We ran r2SCAN on Nb4RuIr3 in #47 and found that its average interband dielectric loss factor ε″ over the 800–2500 nm band is 20. When TaV6W5 in Immm is calculated with r2SCAN, the average interband dielectric loss factor ε″ over the 800–2500 nm band is 22. When MgCuSn2P4 in #82 is calculated with r2SCAN, the average interband dielectric loss factor ε″ over the 800–2500 nm band is 6.0. We ran r2SCAN on SrCu4Au8 in #139 and found that its average interband dielectric loss factor ε″ over the 800–2500 nm band is 56. We ran r2SCAN on TiCrGeC in P-3m1 and found that its average interband dielectric loss factor ε″ over the 800–2500 nm band is 34. We ran r2SCAN on Hf4C2AsTe in #187 and found that its average interband dielectric loss factor ε″ over the 800–2500 nm band is 24. We ran r2SCAN on BaNb2As2 in I4/mmm and found that its average interband dielectric loss factor ε″ over the 800–2500 nm band is 10. We ran r2SCAN on SrPd3P in #129 and found that its average interband dielectric loss factor ε″ over the 800–2500 nm band is 23.